Q: What does DD-PBE0 on HSE06 geometries give for substitutional gold in silicon (charge 0, spin 1/2, about C1 symmetry, nucleus: Si with 4 Si at 2.35 to 2.36 Å, 7.79 Å from the atom with the most spin) (remark: not the lowest state that a search found; the ground state is unsure)?
A: The ∫(ρ↑ − ρ↓) dV over the atom's Voronoi cell is 0.030 electrons.